Computed values

Within DD-PBE0 on HSE06 geometries, a F interstitial defect complexed with a substitutional Zn dopant in diamond cubic Si (Fd-3m) (charge +1, spin 1, about Cs symmetry, nucleus: Si with 3 Si at 2.32 to 2.34 Å and 1 Zn at 2.42 Å, 4.2 Å from the atom with the most spin, mean of 2 alike) (remark: the ground state is unsure; not fully relaxed; sensitive to the k-mesh; the isotropic part lacks core polarization) is found to have a ²⁹Si Fermi contact term of -15.5 MHz and an anisotropic ²⁹Si hyperfine constant b (A∥ = a + 2b) of -13.0 MHz.